DFT results

Ti2NbAl [P4/mmm, no. 123], fixed Ti2MoAl cell / DFT (r2SCAN) / bulk modulus: 152 GPa
PtPdCu3 [Imm2, no. 44] / EAM (force field) / bulk modulus: 134 GPa
CoNi2Hg [P4/mmm], on the lattice of CoNi2Zn / DFT (r2SCAN) / bulk modulus: 360 GPa
WCrOs [Imma] / PET-OMat-S (machine-learned potential) / bulk modulus: 292 GPa
SrCd2Sn2 [P21/m, no. 11], fixed SrZn2Sn2 cell / PET-OMat-S (machine-learned potential) / bulk modulus: 79 GPa
YAgTe2 [P-3m1] / DFT (r2SCAN) / bulk modulus: 51 GPa
La3Cu [Imm2, no. 44] / PET-OMat-S (machine-learned potential) / bulk modulus: 29 GPa
SrIn2O4 [R-3m], on the lattice of SrBi2O4 / rev-vdW-DF2 (remark: doubtful: a control may not isolate what it is meant to, or may not be quite as described) / bulk modulus: 31 GPa
Au2GaSb2 [Cmc21, no. 36] / DFT (PBEsol) / bulk modulus: 64 GPa
CoPt3Pd4 [C2/m, no. 12] / EAM (force field) / bulk modulus: 259 GPa
TaTiNbMo3 [P21/m, no. 11] / PET-MAD-S 1.6 (machine-learned potential) / bulk modulus: 153 GPa
Sc2Rh4Ag2B [I4/mmm, no. 139] / DFT (PBEsol) / bulk modulus: 179 GPa
MnSiN2 [P63/mmc] / hybrid DFT (HSE06) (remark: not the ground state) / bulk modulus: 226 GPa
Ba2ZnCd [Imm2] / PET-OMat-S (machine-learned potential) / bulk modulus: 18 GPa
AgCu2Sn4 [C2/m, no. 12] / PET-OMat-S (machine-learned potential) / bulk modulus: 58 GPa
Pt2Cu7 [Immm, no. 71] / EAM (force field) / bulk modulus: 133 GPa